Calculated properties

formula & system & theory & remark & result \\
\hline
H-elimination step cyclo[C(CHCH)CH(O)CHCHCHCH]* → cyclo[C(CHC)CH(O)CHCHCHCH]* + H* on an Ru(10-15) slab & - & rev-vdW-DF2 & not checked against measurements & reaction energy (each species adsorbed separately) -0.80 eV \\
bond-scission step CH$_{3}$C(O)$_{2}$CHC(CH$_{3}$)O(a) → acac(a) + O(a) on the Cu(111) slab & acac: acetylacetonate & optB88-vdW//rev-vdW-DF2 & not checked against measurements & reaction energy (each species adsorbed separately) -0.33 eV \\
bare TiN(100) & reaction RuO4 → RuO3* + O* at a full inhibitor layer of N,N-dimethylaniline (bound by PhNMe2 → C8H10N* + ½ H2; 2.2 per nm²), less one molecule per cell,, 1.78 nm² cell & r²SCAN+rVV10 & not checked against measurements; its electronic state is in doubt; other bonds change too & reaction energy (from the separated reactants to the adsorbed products) -9.21 eV \\
amorphous-phase MgAl$_{2}$O$_{4}$ & reaction Mg-O + H2O → Mg-OH + H-O of one molecule with one Mg-O bond, one scissile bond of 1.97 Å picked for a low-energy TS, attacked Mg centre bearing 5 O, departing O bearing 1 Al and 2 Mg at 94° and 137° to the scissile bond & r²SCAN on r²SCAN+rVV10 geometries & the same calculation in r2SCAN+rVV10 missed its lab check on reaction energies; a learned potential made the glass; other bonds change too; the search is unsure in glasses with a metal; the molecule falls apart with no barrier; the attacked bond doesn't fully break & reaction energy (from the free gas and the empty glass, negative if favourable) -0.39 eV \\
reaction Rh(CH2CHCHCH2)(Cp)* → Rh(CH2CHCHCH2)* + (Cp)* on Rh(111) & - & r²SCAN+rVV10//rev-vdW-DF2 & this method puts whole depositions too far uphill; the slab's lower magnetic state isn't used & reaction energy (each species adsorbed separately) -0.69 eV \\
amorphous TiO$_{2}$ with 4.1 OH/nm² & reaction O-H* + HfCl4 → O-HfCl3* + HCl at a full inhibitor layer of 3-hexyne (bound by hexyne + H* → C6H11*; 2.7 per nm²), 1.46 nm² periodic slab model & r²SCAN+rVV10 & not checked against measurements; one patch of a glass that a learned potential made; the separated products may be too high & reaction energy (from the separated reactants to the separated products) -0.38 eV \\
wurtzite CoO(0001) with 5.7 bridging OH per nm² (a model of cobalt's native oxide) & reaction HfCl4 → HfCl3* + Cl* at a full inhibitor layer of acetic acid (bound by AcOH + OH* → C2H3O2* + H2O; 5.7 per nm²), 1.40 nm² cell & r²SCAN+rVV10 & not checked against measurements; in the adsorbed product the ligand only bridges to the surface & reaction energy (from the separated reactants to the adsorbed products) 0.03 eV \\
amorphous Al$_{2}$O$_{3}$ with 7.2 OH/nm² & reaction O-[C3H7Cl2Si]* + MoO2Cl2 → O-MoOCl2(O[C3H7Cl2Si])* at a full inhibitor layer of trichloro(propyl)silane (bound by Si(nPr)Cl3 + H* → SiC3H7Cl2* + HCl; 2.7 per nm²), 1.11 nm² periodic slab model & optB88-vdW//r²SCAN+rVV10 & not checked against measurements; one patch of a glass that a learned potential made; the slab has a lower form & reaction energy (from the separated reactants to the adsorbed products) -1.05 eV \\
the reaction Al(CH3CH(CH2)CH3)I* → AlI* + CH3CH(CH2)CH3* on Al-terminated Al3Ta(110) & - & r²SCAN+rVV10//rev-vdW-DF2 & this method puts whole depositions too far uphill; the surface itself rearranges & reaction energy (each species adsorbed separately) 0.76 eV \\
clean Si(001)-(2×1) surface, ε$_{xx}$ = ε$_{yy}$ = +3.0% & reaction Al (adatom) + Si (top layer) → Al (top layer) + Si (adatom) (an adatom's exchange into the top layer), 2.51 nm² simulation cell & HSE06-D3(BJ)//r²SCAN+rVV10 & not checked against measurements; a bare dimer is flat rather than buckled in some state; its electronic state is in doubt; on this stretched face a flat dimer may be lower & reaction energy 0.04 eV \\
reaction CH3NH* → CH3N* + H* on Si-terminated ZrSi2(021) (axes c < a < b) & - & r²SCAN+rVV10//rev-vdW-DF2 & not checked against measurements & reaction energy (each species adsorbed separately) -0.05 eV \\
otherwise hydrogen-covered silicon (110) surface & reaction SiH3* + H* → SiH2* + H2(g) (elimination from an adsorbed fragment; the group's H leaves with the other site's H) at two bonded surface atoms (Ge-SiH3 and Ge-H), 1.25 nm² simulation cell & rev-vdW-DF2//r²SCAN+rVV10 & not checked against measurements; the path's product lies well above the lowest & reaction energy (to the separated products) 1.65 eV; reaction energy (to the adsorbed products, before desorption) 1.59 eV; desorption energy of the gaseous product 0.06 eV \\
otherwise clean Si(001)-2×1 & reaction PH2* → PH* + H* (decomposition of an adsorbed fragment; the group's H moves to a surface Si atom that is two bonds from its site, and its P atom bonds to a surface Si atom that is two bonds from its site) at the two atoms of one dimer (Si-PH2 and Si-H), 2.36 nm² cell & rev-vdW-DF2//r²SCAN+rVV10 & not checked against measurements; a bare dimer is flat rather than buckled in some state; its electronic state is in doubt & reaction energy -0.11 eV \\
the reaction ScCp2Cl* → ScCpCl* + (Cp)* on Al/Sc-terminated Al3Sc(111) & - & r²SCAN+rVV10//rev-vdW-DF2 & this method puts whole depositions too far uphill & reaction energy (each species adsorbed separately) -0.80 eV \\
the reaction NH3* + O* → NH2* + OH* on Ni(111) & - & RPBE//rev-vdW-DF2 & not checked against measurements & reaction energy (each species adsorbed separately) 0.40 eV \\
the reaction cyclo[CCHCH(O)CHCHCH]* + O* → cyclo[CCH(O)CHCCHCH]* + OH* on W(110) & - & rev-vdW-DF2 & not checked against measurements & reaction energy (each species adsorbed separately) 1.48 eV \\